Simulation summary

ZrTa2C (Cmmm) / SG4 / N(E) within ~0.2 eV of EF: 0.495 states/eV per atom / mean magnitude of the group velocity on the Fermi surface: 3.879 10⁵ m/s
TaWMoSi6 (Fmm2, No. 42) / vdW-DF-cx / N(E) within ~0.2 eV of EF: 0.274 states/eV per atom
VIr3 (Pm-3m), -1.5% uniaxial strain along [001] / optB88-vdW / N(E) within ~0.2 eV of EF: 0.572 states/eV per atom / mean magnitude of the group velocity on the Fermi surface: 4.727 10⁵ m/s / strain energy Es: 4.053 meV per atom / σ (uniaxial, tension positive): -6.211 GPa
ordered Ba0.2Sr0.8 (R-3m, No. 166) / r2SCAN / N(E) within ~0.2 eV of EF: 1.373 states/eV per atom / directionally averaged bare plasma frequency: 1.933 eV / ab-plane unscreened plasma frequency: 1.856 eV / c-axis unscreened plasma energy: 2.079 eV / ⟨ρλ⟩ (orientational average): 37.27 10⁻¹⁶ Ω m² / (ρλ)_ab: 41.35 10⁻¹⁶ Ω m²
B2 PdAl, +3.38% [110]/[001] shear strain / HSEsol / N(E) within ~0.2 eV of EF: 0.253 states/eV per atom / mean magnitude of the group velocity on the Fermi surface: 12.71 10⁵ m/s / strain energy Es: 3.957 meV per atom / τ_shear: 2.636 GPa
ErScO2 (R-3m, No. 166) / HSE06 / N(E) within ~0.2 eV of EF: 0.809 states/eV per atom / spin polarization near EF: -84.06 % / largest local spin magnetic moment μ_spin: 2.675 Bohr magnetons
Nb5Pd (Cmmm, No. 65), ε_biax = +1% in the (010) plane / LDA / N(E) within ~0.2 eV of EF: 0.885 states/eV per atom
Ti5MoCo4 (P4/mmm, No. 123) / rMS-RPBEl / N(E) within ~0.2 eV of EF: 1.002 states/eV per atom
HfPd6Zn (P4/mmm, No. 123), +1.5% biaxial (001) strain at constant perpendicular cell length / r2SCAN / N(E) within ~0.2 eV of EF: 0.743 states/eV per atom / strain energy Es: 7.619 meV per atom / average of the two in-plane principal stresses (tension taken as positive): 5.144 GPa
ordered Ga0.25In0.75As (P2/m, No. 10), pressurized to 3 GPa / PBEsol / N(E) within ~0.2 eV of EF: 0.385 states/eV per atom
CaAl3Au4 (P4/mmm, No. 123) / HSE06 / N(E) within ~0.2 eV of EF: 0.277 states/eV per atom
Sc3AlPb (Pm-3m, No. 221) / r²SCAN+rVV10 / N(E) within ~0.2 eV of EF: 0.360 states/eV per atom
HfIn3N4 (Pm-3m), +0.8% biaxial strain in the (110) plane / TPSS / N(E) within ~0.2 eV of EF: 0.269 states/eV per atom / strain energy Es: 1.054 meV per atom / average of the two in-plane principal stresses (tension taken as positive): 2.042 GPa
Ti3NiN (Cmcm) / optPBE-vdW / N(E) within ~0.2 eV of EF: 0.650 states/eV per atom
MoV2TaC4 (R3m, No. 160) / r2SCAN / N(E) within ~0.2 eV of EF: 0.419 states/eV per atom
PdFeOTe (P4/nmm, No. 129), pressurized to 1.5 GPa / HSE06 / N(E) within ~0.2 eV of EF: 0.325 states/eV per atom / spin polarization near EF: -0.14 % / largest local spin magnetic moment μ_spin: 3.713 Bohr magnetons